Simulation summary

At the transition-state theory on r2SCAN+rVV10 level, Hf(NO3)4 adsorbed on a full inhibitor layer of acetic acid (bound by AcOH → C2H3O2* + ½ H2; 7.4 per nm²) on pristine W(110) (1.48 nm² periodic slab, gas held at 10 Pa) (remark: not checked against measurements; the adsorbed precursor is ionized, so this holds only at about one per cell; with estimated vibrations) shows a log10(θ) at adsorption-desorption equilibrium for the intact molecule, 250 °C, reactions ignored of -5.7.
According to DFT-r2SCAN, a pair made of substitutional silicon on the aluminum site and a hydrogen interstitial defect in alpha-aluminum oxide (charge state 0) (remark: such values missed their lab check) has an initial-state ΔE_B(O 1s), defective minus perfect crystal, for a single atom 1.9 Å from the defect centre (lower signed value of 2 site types there) of 0.09 eV, an O 1s BE shift vs. defect-free bulk in the initial-state approximation (single atom 1.9 Å from the defect centre, higher-valued of 2 environments at this distance) of 0.17 eV, an O 1s initial-state CLS (binding-energy scale, perfect-crystal reference) of one atom at a distance of 2.1 Å from the defect centre of -1.89 eV, an O 1s initial-state CLS (binding-energy scale, perfect-crystal reference) of one atom at a distance of 2.2 Å from the defect centre of 0.48 eV, an O 1s initial-state CLS (binding-energy scale, perfect-crystal reference) of one atom at a distance of 2.3 Å from the defect centre of 0.53 eV and an O 1s initial-state CLS (binding-energy scale, perfect-crystal reference) of one atom at a distance of 2.4 Å from the defect centre of 0.93 eV.